When a Se-on-C substitution (Se_C) in 4H-carborundum (4H structure, h site of the C sublattice, 1e20 uncharged defects per cm³, mean over all directions) is calculated with HSE06 (partly with r2SCAN force constants) + T-matrix and Boltzmann transport (remark: the same calculation in r2SCAN missed its lab check; from a small supercell, whose images affect the defect strongly), the lattice thermal conductivity at 200 K is 283 W/(m K), the lattice thermal conductivity at 400 K is 130 W/(m K) and the lattice thermal conductivity at 600 K is 90.2 W/(m K).